Simulation summary

LaY$_{2}$BiTa$_{2}$O$_{12}$ (P2/c, #13) was studied in r2SCAN meta-GGA, where its electronic part of the relative permittivity at the r²SCAN level equals 4.65.